First-principles data

Nb at the bcc Mo Σ13 (510)[001] symmetric tilt boundary, 1 solute atom per 0.76 nm² by PBEsol (remark: only its sign in r2SCAN was checked against measurements) -> Rice-Wang change in work of separation per solute atom, solute at its most stable site on either fracture surface (negative if embrittling) 0.33 eV
S at the (10-11)[1-210] symmetric tilt grain boundary in hcp Ru, one solute atom per 0.66 nm² by PBEsol (remark: only its sign in r2SCAN was checked against measurements) -> Rice-Wang change in work of separation per solute atom, solute at its most stable site on either fracture surface (negative if embrittling) -3.96 eV
Ag-doped Σ9 (114)[1-10] symmetric tilt grain boundary of fcc Cu, 1 solute atom per 1.08 nm² by RPBE (remark: only its sign in r2SCAN was checked against measurements) -> free-surface minus interface segregation energy per solute atom (Rice-Wang, negative = embrittling), with the solute at its as-cleaved surface site -0.13 eV
Cl in the Σ5 (001) twist grain boundary of FCC Rh, 1 solute atom per 0.72 nm² by PBEsol (remark: only its sign in r2SCAN was checked against measurements) -> free-surface minus interface segregation energy per solute atom (Rice-Wang, negative = embrittling), with the solute at its as-cleaved surface site -3.07 eV
NiAl (CsCl prototype), Σ3 (112)[1-10] symmetric tilt grain boundary, S on Al site, 1 solute atom per 0.80 nm² by r²SCAN (remark: not checked against measurements) -> Rice-Wang change in work of separation per solute atom, solute at its most stable site on either fracture surface (negative if embrittling) -2.34 eV, change in the Griffith work of interfacial separation due to the solute (most stable site on either fracture surface) -0.47 J m-2, surface segregation energy from a substitutional site in bulk NiAl, solute at its most stable site on either fracture surface (negative if bound) -3.16 eV